Computed values

Se2S (space group P1) by PBE+D3(BJ) (remark: doubtful) -> mixing energy relative to Se and S in the P3121 structure 27.15 meV per atom
SeS5 (space group P1, triclinic) by PBE+D3(BJ) (remark: doubtful: the cell and its end members may not have kept one structure) -> mixing energy relative to Se and S in the P3121 structure 16.91 meV per atom
Se2S7 (space group P1) by PBEsol+D3 (remark: doubtful: it includes the strain energy of another functional's geometry) -> mixing energy relative to Se and S in the P3121 structure 29.60 meV per atom